Formula & Symmetry & Case & lab value & Method & Remark & Result \\
\hline
iron diiodide (FeI$_2$) & - & ultrathin sheet, two layers, parallel, I over a deeper I & - & PBE & - & total magnetic moment per atom 1.33 Bohr magnetons per atom \\
AlSe$_4$V & P2/m & - & - & LDA (VWN) & - & total magnetic moment per atom 0.00 Bohr magnetons per atom \\
PtPdSi & I-4m2 & - & - & rSCAN & - & mean atomic volume 15.4 Å³ per atom \\
In$_2$AlGaSb$_4$ & Pm, No. 6 & m/n superlattice, m = 1, n = 1 & - & r²SCAN & - & mean atomic volume 32.1 Å³ per atom \\
SeTeV & - & ultrathin sheet, two layers, parallel, Se over Te & - & PBE+D3(BJ) & - & total magnetic moment per atom 0.31 Bohr magnetons per atom \\
WS2 & - & sheet, two layers, turned 180°, S over S & - & LDA & - & calculated VBM–CBM gap 1.59 eV \\
BiGe$_2$SbSe$_5$ & - & ultrathin sheet, two layers, turned 180°, Se over a deeper Se & - & RPBE & doubtful & electron affinity 4.26 eV \\
CoNiSi2Ge2 & R3m & 4 + 4 superlattice & - & LDA & - & ΔE$_f$ -0.29 eV atom⁻¹ \\
AsGaInP & Pmm2 & 1 + 1 superlattice & - & PBEsol & doubtful: the gap is so narrow that the bands may be inverted & orientationally averaged effective hole mass (harmonic average) 0.063 mₑ \\
In4Ga2Sb3As3 & Pmn21 & 2 + 2 superlattice & - & PET-OMat-S (machine-learned potential) & - & mean atomic volume 30.8 Å³ per atom \\
indium(II) selenide (InSe) & - & ultrathin sheet, two layers, turned 180°, Se over Se & - & PBE+D3(BJ) & - & ionization potential 5.74 eV \\
ordered Mo$_{0.5}$W$_{0.5}$O$_3$ & P2$_1$/m & 2 + 2 superlattice & - & r²SCAN & - & volumetric mass density 5.554 g/cm³; mean nearest-neighbour distance 1.805 angstrom; unit-cell parameter a 4.036 angstrom; b 5.277 angstrom; unit cell dimension c 10.55 angstrom; lattice angle β of the conventional cell 90.01 ° \\
tungsten(IV) telluride (WTe$_2$) & - & ultrathin sheet, two layers, parallel, Te over Te & - & rev-vdW-DF2 & - & ionization potential 4.90 eV \\
cubic barium metatitanate & - & - & band gap = 3.41 eV (thermal gap from high-temperature equilibrium conductivity (above 600 C), conductivity minimum vs PO2) & HSE03 & - & calculated VBM–CBM gap 2.92 eV \\
WSeS & P3m1 & 3 + 3 superlattice & - & PET-OMat-S+D3(BJ) (machine-learned potential) & - & mean atomic volume 18.7 Å³ per atom \\
BiAsSe2Te & - & sheet, two layers, turned 180°, Te over Se & - & HSEsol & - & calculated VBM–CBM gap 0.74 eV \\